Formula; System; Functional; Remark; Result
O adatom on Mo(110) precovered with 8.0 O atoms per nm²; 1.12 nm² of surface per periodic cell; RPBE//rev-vdW-DF2; the same calculation in rev-vdW-DF2 missed its lab check on clean surfaces; "formation energy relative to H2O(g) and H2(g) -0.86 eV; change in adsorption energy relative to the clean surface (positive = weaker binding) 0.55 eV"
Ru(cyclo[C(C(CH3)2)CHCHC(CH3)CHCH]) adsorbed on Ru(0001); -; rev-vdW-DF2; this method missed its lab check; formation energy relative to Ru(s), CH4(g) and H2(g) 7.65 eV
CHOH on the (211) surface of rhodium; -; rev-vdW-DF2; "this method missed its lab check; some starts fell apart, so it may be short-lived"; ΔE_f (vs. CH4(g), H2O(g), H2(g)) 0.75 eV
an interstitial O2 molecule in amorphous InGaZnO4 (cooled at 270 K/ps); at a site beside a void where it rests at charge 0 as a triplet O2 molecule, with O bonded to no metal, and O bonded to no metal, Fermi level at the conduction band minimum, against O2 gas; HISS; "a learned potential made the glass; not checked against measurements, and a related check on crystals missed; without dispersion; one site in one model"; "defect formation energy, q = 0 0.94 eV; defect formation energy, q = -1 -0.54 eV; defect formation energy, q = -2 -1.13 eV"